Calculated properties

formula	system	theory	remark	result
La on Si's site near the interface of SiO2 on the polar faces of 4H-SiC	0.9 Å into the 4H-SiC from interface 2, the C face, (000-1), of 4H-SiC against SiO2, at a site bonded to 4 C	HSE06	one site in one model; includes a wider rearrangement of the stack	trap energy ET − EV for the +1/0 transition, with EV of 4H-SiC 0.81 eV; +1/0 transition level below the CBM of 4H-SiC 2.33 eV; defect level (+1/0) above EV of a-SiO2 3.16 eV; (+1/0) charge transition level below the CBM of amorphous SiO2 4.31 eV; trap energy ET − EV for the 0/-1 transition, with EV of 4H-SiC 1.84 eV; 0/-1 transition level below the CBM of 4H-SiC 1.29 eV
O_i near the Al2O3/4H-SiC(0001) interface	0.4 Å into the amorphous Al2O3 from interface 2, the C face, (000-1), of 4H-SiC against Al2O3, bonded to 3 Si at charge +2, bonded to 2 Al + 1 C at charge -2	HISS	one site in one model; includes a wider rearrangement of the stack; the defect moves or rebonds away from this site; its depth differs with its charge; the same calculation in HSE06 missed its lab check	trap energy ET − EV for the +2/-2 transition, with EV of 4H-SiC 1.51 eV